crystal	symmetry	method	mean Pb-site bond distance (CN = 4) [Å]
N4PbSi2	#9	PBEsol	2.077
C5PbSi5Sn	#8	PBEsol	2.801
Sn2PbSi	P21/m	r2SCAN	2.840
Pb6SSe5	#8	PBE	3.004
Sn2Pb3Si3	Pm	r2SCAN	2.861
PbSSe2TeZn3	#6	PBE	3.029
Ge3Pb	#8	PBEsol	2.808
PbSiCSn	Cm	PBEsol	3.056
Pb8SiSn	#8	PBEsol	2.941
CdMgO4Pb2	#6	r2SCAN	2.508
GePb3Sn4	#6	PBE	2.960
PbSiSn	#8	PBE	2.795
Cd5Pb3Te8	#8	PBE	3.171
lead metastannate	#12	PBE	2.497
La2O6PbZr	#14	PBEsol	2.403
GeO4Pb3	#8	rVV10	2.453
PbSi7	#6	r2SCAN	2.592
Ge4PbSi7	#8	r2SCAN	2.602